HISS predicts that V_Ga–2H near the a-SiO2/a-InGaZnO4 interface (z = 2.6 Å into amorphous InGaZnO4, with z = 0 at interface 1) (remark: one site in one model; a metastable level in HSE06; includes a wider rearrangement of the stack; an unsure charge correction; the same calculation in HSE06 missed its lab check) has a +4/+3 CTL referenced to the VBM of amorphous InGaZnO4 of 1.81 eV. r²SCAN predicts that an O vacancy with 2 of its neighboring O swapped for 2 N, near the a-Al2O3/a-InGaZnO4 interface (z = 1.5 Å into amorphous InGaZnO4, with z = 0 at interface 1) (remark: one site in one model; the glass itself may hold the carrier; the same calculation in HSE06 missed its lab check) has a +3/+2 CTL referenced to the VBM of amorphous InGaZnO4 of 0.40 eV and a +2/0 CTL referenced to the VBM of amorphous InGaZnO4 of 1.36 eV.